Computed values

Formula  Space group  Method  Lattice parameter a [Å]  Cell parameter along the c axis [Å]  lab value
calomel (dimercury dichloride)  -  BLYP  5.065  11.203  a = 4.479, c = 10.905 Å (calomel)
scheelite-type barium tungsten oxide  I41/a, #88  PBEsol  5.605  12.555  a = 5.614, c = 12.715 Å (tetragonal)